DFT results

formula & space group & system & theory & remark & result \\
\hline
AuAg$_3$In & R3m & under biaxial strain of +1.5% in the (0001) plane, other dimensions fixed & DFT-r2SCAN & - & average in-plane stress (tensile positive) 2.609 GPa \\
MgInGaO$_4$ & Imma & - & DFT (LDA) & doubtful: it includes the strain energy of another functional's geometry & formation energy per atom -2.31 eV/atom \\